Calculated properties

We ran HSEsol on MnWO4 [P2/c] and found that its elastic constant C33 is 284 GPa, its elastic constant C44 is 68.4 GPa and its elastic constant C66 is 35.6 GPa.